Ga5N3SeS2 (Pmm2) by HSE06 => calculated band gap 0.00 eV
PdSr2Ge2(010) slab (C2/m, no. 12), slab thickness = 8.8 Å by LDA => calculated band gap 0.00 eV
MoSeTe (P63mc, no. 186), sheet, layer count 2 by r2SCAN+D3(BJ) => calculated band gap 0.72 eV
In2SbAsSn2S2 (Pm, no. 6) by BEEF-vdW => calculated band gap 0.00 eV
SnAuBa, (100) film, ≈10-Å-thick layer with the outermost Sn substituted by Pb, indices in the ordered crystal's lattice basis by MS-PBEl => calculated band gap 0.00 eV
Mg3Ni2Sr (P6/mmm, no. 191) by HSE06 => calculated band gap 0.00 eV
GaCo2Nb2Sb(110) slab (I-42d, no. 122), slab thickness = 6.1 Å by r2SCAN => calculated band gap 0.00 eV
Au5Cu4Ga2 (C2/m), (100) surface, 8.5 Å film by PBEsol => calculated band gap 0.00 eV
KBiSeTe (R3m), (11-20) surface, 6.6 Å film by GAM => calculated band gap 0.89 eV
Zr2SnSTe4Se (Cm, no. 8) by HSE06 => calculated band gap 0.00 eV
B4AlSb2PAs2 (Imm2, no. 44) by PBEsol => calculated band gap 0.52 eV
SrHN (Cmcm), (110) surface, 12.0 Å film by HISS => calculated band gap 2.54 eV
Mo2WSe4Te2 (Cm, no. 8), sheet, layer count 2 by N12-SX => calculated band gap 1.28 eV
Mo8TaTi3 (Immm, no. 71) by r2SCAN+SOC => calculated band gap 0.00 eV
Zr3MgN4(100) slab (I4/mmm, no. 139), slab thickness = 6.8 Å by HISS => calculated band gap 0.00 eV
TaMo7 (R-3m) by HSE12s => calculated band gap 0.00 eV